hexagonal carborundum (SiC) (space group P63mc), substitutional W on the Si site at the C core of the basal 30° Shockley partial dislocation, 4H polytype, Burgers vector 1/3⟨1-100⟩, line along ⟨11-20⟩, glide plane (0001), core structure: glide set, with its core atoms paired along the line, one defect per 12.3 Å of line
functional: HSE06 on r2SCAN geometries
remark: the same calculation in r2SCAN missed its lab check in Si
binding energy to the dislocation (positive = attractive) for a mid-gap Fermi level, charge state 0 at the core and +1 in the bulk: 1.35 eV
segregation energy to the dislocation for charge state +2, sign chosen so that positive means attraction: 0.67 eV
segregation energy to the dislocation for charge state +1, sign chosen so that positive means attraction: 1.16 eV
segregation energy to the dislocation for charge state 0, sign chosen so that positive means attraction: 1.47 eV

cubic columbium (Nb) (space group Im-3m), substitutional Cr on the Nb site at the 1/2⟨111⟩ edge dislocation, Burgers vector 1/2⟨111⟩, line along ⟨112⟩, glide plane (110), one defect per 8.0 Å of line
functional: RPBE on PBEsol geometries
remark: the same calculation in r2SCAN missed its lab check in other metals
E_b to the dislocation, positive if attractive: 0.52 eV

cubic gallium monoarsenide (GaAs) (space group F-43m), Ga-site Ni at the 30° As-core Shockley partial, Burgers vector 1/6⟨112⟩, line along ⟨110⟩, glide plane (111), core structure: glide set, with its core atoms paired along the line, one defect per 16.0 Å of line
functional: HSE06 on r2SCAN geometries
remark: the same calculation in r2SCAN missed its lab check in Si; includes the potential of a charged line, which depends on the cell
segregation energy to the dislocation for charge state -1, sign chosen so that positive means attraction: 0.64 eV

cubic elemental silicon (Si) (space group Fd-3m), Cd dopant on the Si lattice site at the positive (interstitial) Frank partial, Burgers vector 1/3⟨111⟩, line along ⟨110⟩, fault plane (111), core structure: 5/7 ring, with every atom fourfold, one defect per 15.4 Å of line
functional: dielectric-dependent r2SCAN hybrid on r2SCAN geometries
remark: the same calculation in r2SCAN missed its lab check
binding energy to the dislocation (positive = attractive) for a mid-gap Fermi level, charge state 0 at the core and -1 in the bulk: 2.40 eV

InP (space group F-43m), Se on P's site at the In core of the 90° Shockley partial, Burgers vector 1/6⟨112⟩, line along ⟨110⟩, glide plane (111), core structure: glide set, with the double-period reconstruction, one defect per 16.7 Å of line
functional: r2SCAN
remark: this method missed its lab check in Si; includes the potential of a charged line, which depends on the cell
binding energy to the dislocation (positive = attractive) at a Fermi level 0.54 eV above the VBM: 0.51 eV
binding energy to the dislocation (positive = attractive) at a Fermi level 1.03 eV above the VBM: 0.51 eV

cubic germanium (Ge) (space group Fd-3m), substitutional Au on the Ge site at the 30° Shockley partial dislocation, Burgers vector 1/6⟨112⟩, line along ⟨110⟩, glide plane (111), core structure: glide set, with its core atoms paired along the line, one defect per 16.1 Å of line
functional: r2SCAN
remark: this method missed its lab check in Si
segregation energy to the dislocation for charge state -1, sign chosen so that positive means attraction: 1.32 eV

cubic gallium(III) antimonide (GaSb) (space group F-43m), Ga-site Be at the 90° Sb-core Shockley partial, Burgers vector 1/6⟨112⟩, line along ⟨110⟩, glide plane (111), core structure: glide set, with the double-period reconstruction, one defect per 17.3 Å of line
functional: r2SCAN
remark: this method missed its lab check in Si; includes the potential of a charged line, which depends on the cell
segregation energy to the dislocation for charge state -1, sign chosen so that positive means attraction: 0.31 eV

cubic gallium monophosphide (GaP) (space group F-43m), hydrogen interstitial at the P-core Lomer edge dislocation, Burgers vector 1/2⟨110⟩, line along ⟨110⟩, glide plane (001), core structure: 5/7 ring, one defect per 15.4 Å of line
functional: r2SCAN
remark: this method missed its lab check in Si; may be much too strong, as the cell's other dislocations add to the shear; the crystal between the cell's cores is strongly sheared
segregation energy to the dislocation for charge state 0, sign chosen so that positive means attraction: 1.02 eV

cubic zinc monosulfide (ZnS) (space group F-43m), Li substituting for Zn at the Zn core of a 30° Shockley partial, Burgers vector 1/6⟨112⟩, line along ⟨110⟩, glide plane (111), core structure: glide set, unreconstructed, one defect per 15.2 Å of line
functional: HSE06 on r2SCAN geometries
remark: the same calculation in r2SCAN missed its lab check in Si; includes the potential of a charged line, which depends on the cell
segregation energy to the dislocation for charge state -1, sign chosen so that positive means attraction: 0.93 eV

cubic carbon (C) (space group Fd-3m), interstitial sodium atom at a 90° Shockley partial dislocation, Burgers vector 1/6⟨112⟩, line along ⟨110⟩, glide plane (111), core structure: glide set, with the double-period reconstruction, one defect per 10.1 Å of line
functional: dielectric-dependent r2SCAN hybrid on r2SCAN geometries
remark: the same calculation in r2SCAN missed its lab check in Si
binding energy to the dislocation (positive = attractive) for a mid-gap Fermi level, charge state 0 at the core and +1 in the bulk: 7.51 eV

hexagonal zinc monoxide (ZnO) (space group P63mc), interstitial Na at the core of the pure screw threading dislocation with b = [0001], Burgers vector [0001], line along [0001], lowest core structure found, one defect per 10.4 Å of line
functional: HSE06 on r2SCAN geometries
remark: the same calculation in r2SCAN missed its lab check in Si; the core shifts or is rebuilt, so it depends on the defects' spacing
binding energy to the dislocation (positive = attractive) at a Fermi level 0.39 eV above the VBM: 2.02 eV
binding energy to the dislocation (positive = attractive) at a Fermi level 2.42 eV above the VBM: 2.02 eV

cubic aluminium arsenide (AlAs) (space group F-43m), B substituting for Al at the Al core of a 30° Shockley partial, Burgers vector 1/6⟨112⟩, line along ⟨110⟩, glide plane (111), core structure: glide set, with its core atoms paired along the line, one defect per 16.1 Å of line
functional: HSE06 on r2SCAN geometries
remark: the same calculation in r2SCAN missed its lab check in Si
segregation energy to the dislocation for charge state 0, sign chosen so that positive means attraction: 0.69 eV

AlN (space group P63mc), N vacancy at the perfect basal screw dislocation, Burgers vector 1/3⟨11-20⟩, line along ⟨11-20⟩, core structure: shuffle set, in the middle of a six-membered ring, one defect per 12.4 Å of line
functional: dielectric-dependent r2SCAN hybrid on r2SCAN geometries
remark: the same calculation in r2SCAN missed its lab check in Si
segregation energy to the dislocation for charge state +1, sign chosen so that positive means attraction: 1.34 eV

Ir (space group Fm-3m), In on Ir's site at the 1/2⟨110⟩ edge dislocation, Burgers vector 1/2⟨110⟩, line along ⟨112⟩, glide plane (111), one defect per 9.4 Å of line
functional: RPBE on PBEsol geometries
remark: the same calculation in r2SCAN missed its lab check in other metals
E_b to the dislocation, positive if attractive: 1.23 eV

cubic aluminium antimonide (AlSb) (space group F-43m), Al-site Au at the 90° Sb-core Shockley partial, Burgers vector 1/6⟨112⟩, line along ⟨110⟩, glide plane (111), core structure: glide set, with the double-period reconstruction, one defect per 17.5 Å of line
functional: dielectric-dependent r2SCAN hybrid on r2SCAN geometries
remark: the same calculation in r2SCAN missed its lab check in Si; includes the potential of a charged line, which depends on the cell
segregation energy to the dislocation for charge state -2, sign chosen so that positive means attraction: 1.24 eV

cubic boron monoarsenide (BAs) (space group F-43m), C substituting for As at the As core of a 30° Shockley partial, Burgers vector 1/6⟨112⟩, line along ⟨110⟩, glide plane (111), core structure: glide set, with its core atoms paired along the line, one defect per 13.5 Å of line
functional: HSE06 on r2SCAN geometries
remark: the same calculation in r2SCAN missed its lab check in Si; includes the potential of a charged line, which depends on the cell
binding energy to the dislocation (positive = attractive) at a Fermi level 0.12 eV above the VBM: 0.89 eV
binding energy to the dislocation (positive = attractive) at a Fermi level 1.16 eV above the VBM: 0.89 eV

cubic boron nitride (BN) (space group F-43m), Ni substituting for B at an undissociated screw dislocation, Burgers vector 1/2⟨110⟩, line along ⟨110⟩, lowest core structure found, one defect per 10.2 Å of line
functional: dielectric-dependent r2SCAN hybrid on r2SCAN geometries
remark: the same calculation in r2SCAN missed its lab check in Si
segregation energy to the dislocation for charge state -1, sign chosen so that positive means attraction: 2.08 eV

cubic zinc monoselenide (ZnSe) (space group F-43m), Zn-site Fe at the 30° Se-core Shockley partial, Burgers vector 1/6⟨112⟩, line along ⟨110⟩, glide plane (111), lowest core structure found, one defect per 16.0 Å of line
functional: dielectric-dependent r2SCAN hybrid on r2SCAN geometries
remark: the same calculation in r2SCAN missed its lab check in Si
segregation energy to the dislocation for charge state 0, sign chosen so that positive means attraction: 0.16 eV

hexagonal gallium mononitride (GaN) (space group P63mc), Na interstitial at a threading edge dislocation, Burgers vector 1/3⟨11-20⟩, line along [0001], glide plane (1-100), core structure: 5/7 ring, one defect per 10.4 Å of line
functional: r2SCAN
remark: this method missed its lab check in Si
binding energy to the dislocation (positive = attractive) at a Fermi level 1.14 eV above the VBM: 3.33 eV
binding energy to the dislocation (positive = attractive) at a Fermi level 1.99 eV above the VBM: 4.20 eV

cubic cadmium(II) telluride (CdTe) (space group F-43m), Cu_i at the Cd-terminated core of the 30° Shockley partial, Burgers vector 1/6⟨112⟩, line along ⟨110⟩, glide plane (111), core structure: glide set, unreconstructed, one defect per 18.5 Å of line
functional: r2SCAN
remark: this method missed its lab check in Si; includes the potential of a charged line, which depends on the cell
segregation energy to the dislocation for charge state +1, sign chosen so that positive means attraction: 0.09 eV

cubic gold (Au) (space group Fm-3m), Ge solute substituting for Au at the 60° dislocation with Burgers vector 1/2⟨110⟩, Burgers vector 1/2⟨110⟩, line along ⟨110⟩, glide plane (111), one defect per 8.7 Å of line
functional: PBEsol
remark: the same calculation in r2SCAN missed its lab check in other metals
E_b to the dislocation, positive if attractive: 0.16 eV

W (space group Im-3m), Ag on W's site at the ⟨100⟩ edge dislocation, Burgers vector ⟨100⟩, line along ⟨011⟩, glide plane (011), one defect per 8.9 Å of line
functional: r2SCAN on PBEsol geometries
remark: this method missed its lab check
E_b to the dislocation, positive if attractive: 1.76 eV

cubic zinc telluride (ZnTe) (space group F-43m), Na interstitial at the perfect screw dislocation, Burgers vector 1/2⟨110⟩, line along ⟨110⟩, lowest core structure found, one defect per 17.3 Å of line
functional: dielectric-dependent r2SCAN hybrid on r2SCAN geometries
remark: the same calculation in r2SCAN missed its lab check in Si; the core shifts or is rebuilt, so it depends on the defects' spacing
segregation energy to the dislocation for charge state +1, sign chosen so that positive means attraction: 0.63 eV